Formula & Symmetry & Case & Theory & Result \\
\hline
germanium disulfide & P4$_{2}$/nmc & - & HSE & computed minimum direct band gap 2.44 eV \\
TaSiC$_{2}$ & P3m1 & - & r2SCAN+rVV10 & calculated density 8.91 g/cm3; formation energy with respect to competing phases 193 meV per atom; cohesive energy E$_{c}$ 7.47 eV/atom; DOS at the Fermi level 0.20 per eV per atom \\
Cu$_{2}$BeI$_{4}$ & I$\bar{4}$2m & - & r2SCAN+rVV10 & V/N 29 A^3/atom \\
PaUN$_{2}$ & P4/mmm & - & r²SCAN & E$_{f}$ -1.6 eV/atom \\
SrYAl$_{2}$Si$_{2}$ & P6$_{3}$/mmc & - & r²SCAN & calculated density 3.52 g/cm3; formation energy with respect to competing phases 29 meV per atom; cohesive energy E$_{c}$ 4.28 eV/atom; DOS at the Fermi level 0.32 per eV per atom \\
K$_{2}$LuF$_{5}$ & Cmcm & - & r2SCAN, of the electrons alone, at long wavelengths & birefringence 0.017; refr. index 1.438 \\
β-tetraphosphorus pentasulfide & - & - & r2SCAN+rVV10 with independent particles and HSE06's gap & independent-particle electronic dielectric constant 6.18; V$_{d}$ 12.0; spread of the absorption onset energy E$_{onset}$ between polarisations 0.04 eV; theoretical maximum solar cell efficiency for a film 500 nm thick 2.8 %; linear absorption coefficient at a wavelength of 589 nm 0.00 per μm \\
YRu2Si2 & I4/mmm & - & linear response in r2SCAN & λ$_{ep}$ 0.29 \\
ZrInH & P$\bar{6}$m2 & - & r²SCAN & V/N 16 A^3/atom \\
LiTaCoH5 & Imm2 & - & r²SCAN & calculated density 7.21 g/cm3; formation energy with respect to competing phases 155 meV per atom; cohesive energy E$_{c}$ 3.31 eV/atom; DOS at the Fermi level 0.18 per eV per atom \\
Mg$_{9}$NiCu$_{8}$Sn$_{9}$ & P31m & - & r²SCAN & V/N 20 A^3/atom \\
delafossite AgRhO2 & R-3m & - & r2SCAN+rVV10 & calculated density 8.00 g/cm3; formation energy with respect to competing phases 10 meV per atom; cohesive energy E$_{c}$ 4.41 eV/atom \\
ScNi$_{2}$Al$_{5}$ & I4/mmm & - & r²SCAN & E$_{f}$ -0.6 eV/atom \\
BaNi2Ge & P63/mmc & - & r²SCAN & phonon-limited resistivity along the most conductive direction at room temperature 14.03 μΩ·cm \\
CdZr(BO$_{3}$)$_{2}$ & R$\bar{3}$ & gap: G0W0 & the Bethe-Salpeter equation (on r2SCAN's bands, from G0W0's gap) & computed first bright exciton energy (based on the G0W0 gap) 5.94 eV \\
barium zinc niobate & P$\bar{3}$m1 & - & HSE & computed E$_{gap}$ 4.3 eV \\
AsCsHfO$_5$ & Pna2$_1$ & - & r²SCAN & magnetization M 0.0 μB/atom \\
Ti$_{3}$ReB$_{6}$ & Amm2 & - & PBEsol, fully quasi-harmonic & mean linear thermal expansion coefficient at room temperature (full QHA, PBEsol) 5.9 ppm/K \\
TlPaO$_{4}$ & P4/nbm & - & r²SCAN & E$_{f}$ -2.5 eV/atom \\
RbY$_{2}$CuSe$_{4}$ & Cmcm & - & HSE & computed E$_{gap}$ 1.7 eV \\
Li$_{2}$CdTeI$_{2}$ & Imm2 & - & r2SCAN+rVV10 & Fröhlich coupling constant for electrons 1.15; electron Fröhlich polaron binding energy E$_{pol}$ 29.4 meV; Fröhlich α$_{h}$ 2.28; hole Fröhlich polaron binding energy E$_{pol}$ 58.3 meV; average energy of the polar LO modes 25 meV; static dielectric constant used in the polaron calculation 6.4 \\
YAuO$_{2}$ & P6$_{3}$/mmc & - & r²SCAN & m$_{e}$* 0.48 m_e \\
Na$_{2}$Zn$_{2}$AsP & P$\bar{6}$m2 & - & r²SCAN & calculated density 3.76 g/cm3; formation energy with respect to competing phases 8 meV per atom; cohesive energy E$_{c}$ 2.43 eV/atom \\
15R-ZnS & R3m & - & r²SCAN & magnetization M 0.0 μB/atom \\